DFT results

sodium lithium tantalum oxide NaLiTa2O6 (Pmm2, no. 25); SevenNet-0 (machine-learned potential); volume 13 Å³ per atom
Bi2AlFeO6 (Amm2); PBE; volume 14 Å³ per atom